Calculated properties

[HSE12s] In1 V2(100) slab in I4/mmm, 4.7 Å film: computed band gap = 0.00 eV
[PBEsol] Zr2Ni7 in C2/m, (001) surface, 6.0 Å film: density of states within about 0.2 eV of the Fermi level = 1.506 states/eV per atom
[SevenNet-0 (machine-learned potential)] Ag3 Ba4 Ga1 in Pmm2, neutral Ba vacancy (next to 5 Ag and 2 Ga), 32-atom cell, from the pure elements: formation energy = 1.52 eV
[PET-OMat-S (machine-learned potential)] B2 Ni5 Zr1 in Immm: shear modulus (Hill average) = 95.76 GPa, Young's modulus (Hill average) = 250.4 GPa, Poisson's ratio (Hill average) = 0.308, longitudinal speed of sound in a polycrystal = 6.600 km/s, transverse speed of sound in a polycrystal = 3.478 km/s, elastic Debye temperature = 526.2 K
[PBEsol] Si5 Sn3 in P4̄m2: lattice constant a = 4.140 Å, lattice constant c = 11.68 Å
[TM] Al1 Ga2 In1 Sb4 in P4̄m2, neutral Al-on-Sb antisite defect (next to 2 Ga and 2 In), 32-atom cell, from the pure elements (remark: doubtful: it includes the strain energy of another functional's geometry): formation energy = 1.73 eV
[HSE06] Al2 Ba1 S4 in P4/nbm, neutral Al vacancy (site 1 of 2), 28-atom cell, from the pure elements: formation energy = 6.19 eV
[rev-vdW-DF2] Mo3 Te8 W1 in Pm (remark: doubtful: it includes the strain energy of another functional's geometry): formation energy = -0.12 eV per atom
[PBEsol] Ni5GaBi in P4/mmm, neutral Ni-on-Ga antisite, 28-atom cell, from the pure elements: formation energy = 1.69 eV
[r²SCAN] C1 Hf2 N3 Ta2 in P3̄m1, vanadium substituting for Ta, 1 in 8: density of states within about 0.4 eV of the Fermi level = 0.315 states/eV per atom
[HSE12+SOC] Br3 Cl1 Mg1 Rb2(100) slab in Immm, 7.5 Å film: computed smallest direct gap = 5.032 eV
[PBEsol] F2 O1 Sb2 Sr2 Zr2 in I4/mmm: bulk modulus = 69 GPa
[PBEsol] Al2 Ni1 Ti1 in P3m1, Zn substituting for Ni, 1 in 9: density of states within about 0.4 eV of the Fermi level = 0.702 states/eV per atom
[GAM] Al1 Fe2 in I4₁/amd: magnetic moment = 1.64 μB per atom
[HSE06] Al3 Au1 Sr2 Zn4 in P4̄m2, neutral Al vacancy (4-fold site), 40-atom cell, from the pure elements (remark: doubtful: it includes the strain energy of another functional's geometry): formation energy = 0.94 eV
[vdW-DF2] Nb1 O1, (110) slab, about 10 Å thick, with Sb for the outermost Nb: density of states within about 0.2 eV of the Fermi level = 0.547 states/eV per atom